Computed values

| formula | space group | system | theory | remark | result |
|---|---|---|---|---|---|
| Ta3Ru5B2 | P4/mbm | - | r2SCAN + SOC | The undoped crystal's own electrons and holes change the coefficient by 10 μV/K or more up to 10²¹ per cm³ at 300 K, up to 10²¹ at 600 K and up to 10²¹ at 900 K, and the second set's often at heavier doping and lower temperature too. Those values, of which some even have their sign reversed, hang on the overlap, and on giving electrons and holes the same relaxation time. r2SCAN can close a real gap. HSE06 gives these bands no gap | Seebeck coefficient α at 300 K without doping -3 μV K⁻¹; Seebeck coefficient α at 600 K without doping -5 μV K⁻¹; Seebeck coefficient α at 900 K without doping -7 μV K⁻¹ |
| YWN3 | R3c | - | r²SCAN | - | maximum phonon frequency 984 cm^-1; DOS-weighted average phonon frequency ωav 375 cm^-1; equivalent Debye temperature for the first phonon frequency moment 720 K; largest gap in the phonon spectrum 115 cm^-1; energy of zero-point lattice vibrations 69.8 meV/atom; specific heat at constant volume at 298 K 0.296 J g⁻¹ K⁻¹ |
| Ba2LaCu2TaO8 | P4/mmm | - | r²SCAN | - | net magnetic moment μ 0.00 μB/atom |
| K3BAs2 | C2/c | - | HSE | - | high-frequency dielectric constant ε∞ 4.36; refractive index 2.09; refractive index anisotropy (Δn) 0.537; sub-bandgap reflectance 0.124; clamped-ion polarisability 22.9 Å³ per formula unit |
| ordered Mg0.5Hg0.5Se | Pmn21 | 300 K | r2SCAN+rVV10 | - | median speed of the phonons responsible for heat conduction along the easiest heat-flow direction 1.4 km/s; median τph (heat carriers, highest-κ direction) 3.6 ps |
| chromium difluoride dioxide (CrO2F2) | P21/c | - | r2SCAN and r2SCAN+rVV10 | - | high-frequency dielectric constant ε∞ 3.03; lattice contribution to the static dielectric constant 2.25; refractive index 1.74; refractive index anisotropy (Δn) 0.079; sub-bandgap reflectance 0.073; clamped-ion polarisability 5.89 Å³ per formula unit |
| wurtzite cadmium monosulfide | P63mc | - | r2SCAN+rVV10 | - | average linear thermal expansion coefficient at 1300 K 3.8 ppm/°C |
| CuAuAl2O4 | P-6m2 | - | r²SCAN | - | Cu RMS displacement per axis at 0 K 0.045 Å; Au RMS displacement per axis at 0 K 0.029 Å; Al RMS displacement per axis at 0 K 0.042 Å; O RMS displacement per axis at 0 K 0.048 Å |
| BaCu2Ga | R-3m | - | r²SCAN | - | resistivity at 300 K with current parallel to a 16 μΩ-cm; c-axis resistivity at 300 K 140 μΩ-cm |
| LaAuAl3 | I4mm | - | PBEsol + SOC | - | (1/ρ)(dρ/dT) at 300 K 0.37 % per K; 77 K resistivity 2.4 μΩ-cm; resistivity of a 8 nm nanowire along the most favorable of the three axes at 300 K 39 μΩ-cm; current-weighted MFP at 300 K 16 nm; Drude lifetime τD at T = 300 K 21 fs; κel at 300 K from the Wiedemann–Franz relation 49 W m-1 K-1 |
| LiSrB3S6 | Cc | conduction electrons | r2SCAN + SOC | - | absolute Seebeck coefficient S(T = 900 K) at doping level N = 1e+18 cm⁻³ -767 μV K⁻¹; absolute Seebeck coefficient S(T = 900 K) at doping level N = 1e+19 cm⁻³ -569 μV K⁻¹; absolute Seebeck coefficient S(T = 900 K) at doping level N = 1e+20 cm⁻³ -370 μV K⁻¹; absolute Seebeck coefficient S(T = 900 K) at doping level N = 1e+21 cm⁻³ -170 μV K⁻¹ |
| Pt2CuIn | P4/mmm | - | r²SCAN | - | u_rms,∥c(Pt, 298 K) 0.080 Å; Pt RMS displacement ⊥ c at 298 K 0.072 Å; u_rms,∥c(Cu, 298 K) 0.091 Å; Cu RMS displacement ⊥ c at 298 K 0.087 Å; u_rms,∥c(In, 298 K) 0.067 Å; In RMS displacement ⊥ c at 298 K 0.077 Å |